Simulation summary

crystal & symmetry & system & method & remark & result & measured \\
\hline
LiVO3 (lithium metavanadate) & #8 & - & PBEsol+U & - & mean electronic relative permittivity 2.891; long-wavelength refractive index (mean over directions) 1.700 & - \\
Au2Zr8InMg & #139 & - & HSE06 & - & lowest optical phonon at the zone centre (negative if imaginary) 39.19 cm⁻¹ & - \\
InPO4 (indium phosphate) & #65 & [010], [100] shear strain component = +5.4% & HSE06 & - & mean distance to the nearest neighbour 1.763 Å; shortest distance from P to its first shell of neighbours 1.627 Å; longest distance from P to its first shell of neighbours 1.816 Å & - \\
Sn2ZrF8 & C2/m & - & HSE06+BSE & - & binding energy of the lowest direct exciton 0.941 eV; energy of the lowest bright exciton 4.252 eV; refractive index at 589 nm with excitons 1.896 & - \\
GaIrZrMg & #216 & - & PBEsol & - & elastic constant C44 99.75 GPa; Poisson's ratio (Hill average) 0.344 & - \\
ZnAg2Mg & #123 & - & HSE06 & - & density of states within about 0.2 eV of the Fermi level 0.221 states/eV per atom & - \\
M'-LuTaO4 & P2/c & -2.4% biaxial strain in the (100) plane & r2SCAN & - & energy relative to the unstrained cell 12.40 meV/atom; mean in-plane stress, positive in tension -7.328 GPa & - \\
ZnMo2C & #187 & - & mBEEF & - & density of states within about 0.2 eV of the Fermi level 0.394 states/eV per atom; mean Fermi velocity 3.181 10⁵ m/s & - \\
Zn2Ca2SrBaTe6 & #38 & - & PBEsol & - & formation energy -1.24 eV per atom & - \\
monoclinic barium carbonate & - & pressure: 12 GPa & HSE06 & - & calculated smallest direct gap 6.795 eV & - \\
Zr3S2Se4 & P-3m1 & -1% biaxial strain in the (0001) plane & r2SCAN+D3(BJ) & - & lowest optical phonon at the zone centre (negative if imaginary) 21.69 cm⁻¹ & - \\
Hg4Te3S & P-43m & - & PET-OMat-S+D3(BJ) (machine-learned potential) & - & formation energy -0.10 eV per atom & - \\
CuBa2O2F2 & #139 & [110], [001] shear strain component = +1.8% & SevenNet-l3i5 (machine-learned potential) & - & lowest optical phonon at the zone centre (negative if imaginary) 81.62 cm⁻¹ & - \\
In2Au2Se3S & #6 & - & HLE17 & - & electron effective mass 0.39 electron masses & - \\
Cu2Ni & #63 & - & PBEsol & - & highest zone-centre vibration of the computed cell 282.8 cm⁻¹ & - \\
ScCaNaF6 & #143 & - & r2SCAN & doubtful & hole mass (harmonic mean over directions) 4.652 m_e & - \\
Co6VTa & #65 & - & PBEsol & - & lowest optical phonon at the zone centre (negative if imaginary) 106.0 cm⁻¹ & - \\
Pb3BaS4 & #65 & -0.8% strain applied along the [010] axis & HSE06 & - & calculated band gap 1.33 eV & - \\
Sc2CuLiSe4 & #121 & - & HSE12 & - & calculated smallest direct gap 3.027 eV & - \\
Al (aluminum) & #225 & under uniaxial strain of -3.6% in the [111] direction, other dimensions fixed & PBEsol & - & resistivity times mean free path, ρλ (in the basal plane) 4.879 10⁻¹⁶ Ω m²; resistivity times mean free path, ρλ (along c) 5.372 10⁻¹⁶ Ω m² & - \\
Sn7STe6 & #166 & - & PBEsol & without LO-TO splitting & highest zone-center phonon 184 cm⁻¹ & - \\
PbF4 (lead tetrafluoride) & #139 & (001) plane strained biaxially by +1.5% & rev-vdW-DF2 & - & lattice constant a 4.399 Å; density 6.089 g/cm³; mean distance to the nearest neighbour 2.073 Å; shortest distance from Pb to its first shell of neighbours 1.988 Å; longest distance from Pb to its first shell of neighbours 2.199 Å; strain normal to the (001) plane -0.216 % & unstrained PbF4 (I4/mmm): a = 4.247, c = 8.028 Å, density 6.7 g/cm³ \\
AlIn4CuSe8 & #111 & - & r2SCAN & - & volume 27.5 Å³ per atom & - \\
Sn2RuNiLa & #119 & - & r2SCAN & - & volume 21.6 Å³ per atom & - \\
Sn2RbCsO3 & #166 & - & r2SCAN & without LO-TO splitting & highest zone-center phonon 695 cm⁻¹ & - \\
RuTa2N & #187 & - & HSE06 & - & calculated band gap 0.00 eV & - \\
Al3CdN & #221 & lattice parameters set to CdSc3N values & LDA (VWN) & - & density of states within about 0.2 eV of the Fermi level 0.511 states/eV per atom & - \\
PbIr6Ge5 & #155 & - & SevenNet-0 (machine-learned potential) & - & bulk modulus 151 GPa & - \\
Cd2B & #164 & lattice parameters set to Mg2B values & r2SCAN & - & density of states within about 0.2 eV of the Fermi level 0.281 states/eV per atom; Drude plasma energy (mean over directions) 7.822 eV; Drude plasma energy (in the basal plane) 8.143 eV; Drude plasma energy (along c) 7.136 eV; resistivity times mean free path, ρλ (mean over directions) 10.06 10⁻¹⁶ Ω m²; resistivity times mean free path, ρλ (in the basal plane) 9.351 10⁻¹⁶ Ω m² & - \\
TiCdCu2STe3 & #8 & - & PBEsol & without LO-TO splitting & highest zone-center phonon 390 cm⁻¹ & - \\
AlAg2Ca2 & #71 & - & HSE12s & - & volume 24.8 Å³ per atom & - \\
AuSrAs & #194 & - & HISS & without LO-TO splitting & highest zone-center phonon 152 cm⁻¹ & - \\